orthorhombic InTiBi₂O₆ [Amm2] / PBE (remark: doubtful: it includes the strain energy of another functional's geometry) / E_f: -1.6 eV/atom
cubic CoSi [Fm3̄m] / r2SCAN (remark: doubtful: it includes the strain energy of another functional's geometry) / E_f: 0.3 eV/atom; vs lab value: CoSi (P213): formation enthalpy = -100 kJ/mol (298 K)
trigonal Ru₆CN₂ [P312] / SevenNet-0 (machine-learned potential) (remark: doubtful: it relaxed to a cell whose proportions differ from the given one's by over 8%) / E_f: 0.4 eV/atom
orthorhombic ZrTiCrN₃ [Imm2] / PBE / E_f: -1.3 eV/atom
rhombohedral In₂GaLaO₆ [R3] / r²SCAN+rVV10 / E_f: -2.4 eV/atom
monoclinic FeCo₃ [C2/m] / PBE / E_f: 0.0 eV/atom
Ge2SbAlTe5 [P3m1] / rVV10 / E_f: -0.2 eV/atom
orthorhombic Nb₂VN₃ [Immm] / MACE-MPA-0 (machine-learned potential) / E_f: -0.9 eV/atom
tetragonal ordered ZrGa₁.₅Al₁.₅ [I4̄m2] / PBEsol / E_f: -0.5 eV/atom
cubic double perovskite OsCdBa₂O₆ / PBE / E_f: -1.8 eV/atom
TiMoN2 [P-6m2] / optB88-vdW / E_f: -1.3 eV/atom
hexagonal TaSi₂ [P6/mmm] / r2SCAN (remark: doubtful: it includes the strain energy of another functional's geometry) / E_f: 0.1 eV/atom; vs lab value: TaSi2 (P6222): formation enthalpy = -27.9 kcal/mol (298 K)
rhombohedral P₄Te₃ [R3̄m] / PBE+D3(BJ) / E_f: 0.2 eV/atom
orthorhombic CrLiGeO₄ [Pnma] / PBE+U / E_f: -2.3 eV/atom
InB3Sb4 [R3m] / PET-OMat-S (machine-learned potential) / E_f: 0.4 eV/atom
Cr6SiAs [Pm-3] / MACE-MPA-0 (machine-learned potential) / E_f: -0.2 eV/atom
rhombohedral ScAlYLaO₆ [R3] / PW91 / E_f: -3.4 eV/atom
hexagonal HfBaSi₃O₉ [P6̄c2] / PBEsol / E_f: -3.2 eV/atom
monoclinic ordered Ta₀.₅Nb₀.₅O₂ [P2₁/c] / r2SCAN / E_f: -2.8 eV/atom
cubic Ga₃YN₄ [Pm3̄m] / r2SCAN / E_f: -0.4 eV/atom
orthorhombic IrZrSi [Pnma] / optB88-vdW / E_f: -1.1 eV/atom
Hg4SSeTe2 [P3m1] / MS2 (remark: doubtful: it includes the strain energy of another functional's geometry) / E_f: -0.1 eV/atom
orthorhombic NaOH [Pbcm] / SevenNet-0 (machine-learned potential) / E_f: -1.4 eV/atom; vs lab value: NaOH (rhombic, Cmcm): formation enthalpy = -425 kJ/mol (298 K)
TaTi3Si4 [Pm] / PBE (remark: doubtful: it includes the strain energy of another functional's geometry) / E_f: -0.7 eV/atom
cubic Sn₂LaLiO₆ [Fm3̄m] / PBEsol+D3(BJ) (remark: doubtful: it includes the strain energy of another functional's geometry) / E_f: -2.1 eV/atom
tetragonal CoCdCaAs₂ [I4̄m2] / r2SCAN (remark: doubtful: it includes the strain energy of another functional's geometry) / E_f: -0.4 eV/atom
tetragonal RuWO₄ [P4̄2₁m] / PBE / E_f: -1.6 eV/atom
monoclinic HfSi₂N₄ [Pm] / WC (remark: doubtful: it includes the strain energy of another functional's geometry) / E_f: -1.3 eV/atom
rhombohedral PbCdSTe [R3m] / PET-OMat-S (machine-learned potential) / E_f: -0.4 eV/atom
trigonal CrZrN₂ [P3̄m1] / PBE (remark: not the ground state) / E_f: -0.8 eV/atom
rhombohedral InSbS₃ [R3m] / LDA / E_f: -0.5 eV/atom
rhombohedral AlCr₃B₆O₁₅ [R3] / PBE+U / E_f: -2.8 eV/atom